Calculated properties

When Cl_ad on free-standing puckered single-layer GeSe is calculated with HSE06 hybrid DFT (remark: such sites, shapes and spins missed their lab check), the Cl height above the top atomic layer in charge state 0 is 2.26 Å, the q_Bader(Cl), charge state 0 is -0.58 e, the total spin magnetization for charge state -1 is 0.0 μB, the shortest Cl–Ge bond length, charge state -1 is 2.29 Å, the Cl height above the top atomic layer in charge state -1 is 2.72 Å and the q_Bader(Cl), charge state -1 is -0.66 e.